{"compound": "the gas-phase dissociative ionization e⁻ + RuH2(CO)3 → RuH(CO)3 + H⁺ + 2 e⁻", "method": "ωB97M-V//ωB97X-D3(BJ)", "remark": "not checked against measurements", "thermochemical threshold Eth(0 K) [eV]": 16.33}
{"compound": "dried non-crystalline SiO₂ with strained, surface-exposed Si and free OH at an areal density of 1.4 nm⁻²", "system": "Al atom (in C2H6Al; bonded to 2 C, and to 2 O of the surface) of reacted AlMe3 (split into C2H6Al (on O) and CH3 (on Si)), 0.69 nm⁻² coverage", "method": "HSE06 ΔSCF on r2SCAN+rVV10 geometries", "remark": "its lab check passed, but had no case like this; one small patch, and a learned potential made the glass; the surface is metastable, as it has a lower form; its calibration, in a metal, may not carry over; other products may be lower", "Al 2p3/2 XPS binding energy referred to the vacuum level of the surface before adsorption and calibrated to a single measured peak [eV]": 79.02}
{"compound": "hydroxylated monoclinic HfO2(-111), with 2.3 terminal OH and 2.3 bridging OH per nm²", "system": "surface O atom (bonded to Hf, and to Ta of the adsorbate; 0.1 Å above the adsorbate-free surface's top heavy atom) beside reacted Ta(NMe2)5 (turned into C10H31N5Ta (with H from the slab, on Hf and O)), coverage 0.76 per nm²", "method": "r2SCAN ΔSCF on r2SCAN+rVV10 geometries", "remark": "its lab check passed, but had no case like this; other products may be lower", "O 1s XPS binding energy referred to the vacuum level of the surface before adsorption and calibrated to a single measured peak [eV]": 534.42, "ΔEB(O 1s) relative to the substrate line [eV]": -0.79, "initial-state component of the O 1s binding energy shift with respect to the substrate line [eV]": -0.62, "final-state term of ΔEB(O 1s) relative to the substrate peak [eV]": -0.17}
{"compound": "the reaction CCH2CH2CHCCH2CHC* + O* → CCH2CH2CCCH2CHC* + OH* on Ir(211)", "method": "optB88-vdW//rev-vdW-DF2", "remark": "not checked against measurements", "reaction energy relative to isolated adsorbed species, without coadsorbate interactions [eV]": -0.31}